Calculated properties

bare Rh(111), ordered monolayer of the thiol C12H23F3S (R-SH → RS* + ½ H2, R = 12,12,12-trifluorododecyl), 4.6 molecules per nm², 2 per cell
functional: rev-vdW-DF2
remark: this kind of calculation missed its lab check; such tilts were far too large
average chain tilt angle with respect to the surface normal: 36 deg

α-cristobalite SiO₂(101) with a surface chlorine density of 4.9 nm⁻², etch step (*O)SiCl3 + HCl(g) + H2O(g) → *OH + H2O(g) + SiCl4(g) (HCl breaking the last Si-O back bond, with H2O as the proton's relay; once the site has reacted with 2 HCl), periodic slab with a lateral area of 1.63 nm²
functional: rev-vdW-DF2//r²SCAN+rVV10
remark: not checked against measurements
co-adsorption energy of the two reactant molecules (negative if bound): -0.63 eV
ΔE (separated reactants → separated products): 0.35 eV
energy of the adsorbed products relative to the separated reactants: -0.70 eV
E_des (both gaseous products together): 1.06 eV

bare Pnma-NiSi(010) (shortest cell edge along b), I atom (bonded to Si) of intact adsorbed SiI4, adsorbed at a surface density of 0.89 × 10¹⁴ per cm²
functional: RPBE ΔSCF on r²SCAN+rVV10 geometries
remark: its lab check passed, but had no case like this; the thin slab distorts; the surface is metastable, as it has a lower form; partly dissociated, with a bond stretched by over 18%; at best metastable, as a reacted form is lower; a charge-transfer final state, so the main line may lie higher
E_B(I 3d5/2) (E_F = 0, calibrated to one experimental line): 619.72 eV

c-silicon, Ga–B defect pair (Ga_Si–B_Si), total magnetic moment 0 μB for q = 0 and 1 μB for q = -1
functional: HISS
remark: the spin is unsure
total mass-weighted distortion ΔQ (0/-1): 4.21 amu^½ Å
max. atomic displacement, 0/-1: 0.47 Å

the reaction HCl* → Cl* + H* on Al/Ru-terminated RuAl(110)
functional: r²SCAN+rVV10//rev-vdW-DF2
remark: not checked against measurements; the slab's lower magnetic state isn't used
ΔE_rxn (species adsorbed separately): -1.85 eV

gaseous AlF3(SMe2), name: (dimethyl sulfide)trifluoroaluminium
functional: G0W0@ωB97X-D3(BJ)//ωB97X-D3(BJ)
remark: not checked against measurements
vertical ionization energy from occupied level 14 (counted from the HOMO, degenerate levels as one): 21.2 eV
vertical ionization energy from occupied level 15 (counted from the HOMO, degenerate levels as one): 24.2 eV
vertical ionization energy from occupied level 16 (counted from the HOMO, degenerate levels as one): 26.6 eV
vertical ionization energy from occupied level 17 (counted from the HOMO, degenerate levels as one): 35.6 eV

bare, unpassivated amorphous Al₂O₃, surface Al atom (bonded to 4 O, and to Cl of the adsorbate; 1.0 Å below the adsorbate-free surface's top heavy atom) beside reacted BCl3 (split into BCl2 (on Al and O) and Cl (on Al)), adsorbed at a surface density of 0.90 × 10¹⁴ per cm²
functional: r²SCAN ΔSCF on r²SCAN+rVV10 geometries
remark: its lab check passed, but had no case like this; one small patch, and a learned potential made the glass; other products may be lower
Al 2p3/2 CLS relative to the substrate component: 0.60 eV
Al 2p3/2 XPS shift due to initial-state effects, measured from the substrate's own peak: 0.59 eV
Al 2p3/2 XPS shift due to final-state effects, measured from the substrate's own peak: 0.01 eV

amorphous In-Ga-Zn oxide (In:Ga:Zn = 1:3:6), O atom (bonded to 1 In, 1 Ga and 1 Zn; 3.90 Å from the defect) at interstitial H (charge +1; as a hydroxyl; nearest metals Zn at 2.2 Å, Zn at 2.4 Å, Ga at 2.4 Å, In at 2.7 Å and Zn at 2.8 Å)
functional: r2SCAN
remark: such values missed their lab check; a learned potential made the glass
¹⁷O QCC (C_Q): -4.33 MHz
η (EFG): 0.47